CsGeSb [P3m1] by r2SCAN+rVV10 shifted to the HSE06 gap -> calculated onset–gap separation (E_onset − E_gap) 0.08 eV, direct optical absorption onset E_onset at 10 μm⁻¹ 1.62 eV, direct-transition absorption coefficient α(589 nm) 22 per μm, photovoltaic efficiency limit of a 0.5 μm film from direct optical transitions 5.9 %
K4La3PrSe8 [#166] by r2SCAN+rVV10 -> m* of holes parallel to the (001) plane 0.81 m0, hole eff. mass (c direction) 2.9 m0
CsSm2CuS4 [Cmcm] by r2SCAN+rVV10 -> average volume per atom 24.9 Å3/atom
NpO6RhRu [#163], 99Ru Mössbauer spectrum by DFT-r2SCAN -> ruthenium isomer shift referenced to metallic ruthenium -0.49 mm/s, Ru quadrupole interaction eQV_zz 1.19 mm/s, principal EFG component Vzz at the Ru site 15.4 ×10²¹ V/m², η of the EFG at Ru 0.00
GaIrRuZr [#216] by DFT-r2SCAN -> ħω_p 0.85 eV, root mean square (RMS) electron velocity on the Fermi surface 3.55 ×10⁵ m/s, λ × ρ0 286 ×10⁻¹⁶ Ω m²
CMgNbSc2 [#123] by DFT-r2SCAN -> N_3d(EF) of Sc in states/(eV·Sc atom) 0.59, N_4d(EF) of Nb in states/(eV·Nb atom) 0.95, N_2p(EF) of C in states/(eV·C atom) 0.12
As2Ba2Cr3O2 [#139] by DFT-r2SCAN -> arsenic 4p occupation number per atom 4.2, occupied As 4p band centre relative to EF -2.81 eV, oxygen 2p occupation number per atom 5.2, occupied O 2p band centre relative to EF -3.89 eV
AgSc3Zn2 [#123] by DFT-r2SCAN -> reflectivity at 450 nm 45 %, reflectivity at 550 nm 45 %, reflectivity at 633 nm 49 %, reflectivity at 650 nm 49 %